First-principles data

A Zn atom (bonded to 5 O; to 4 O without the defect; 2.72 Å from the defect) at interstitial H (charge +1; as a hydroxyl; nearest metals Ga at 2.5 Å, Zn at 2.7 Å, In at 2.9 Å, Ga at 3.0 Å and In at 3.0 Å) in a-InGaZnO4 (low density, 5.24 g/cc) was studied in LAK on r²SCAN geometries (remark: such values missed their lab check; a learned potential made the glass; the sign means little, as η is near 1), where its ⁶⁷Zn NQCC (C_Q) equals -40.1 MHz.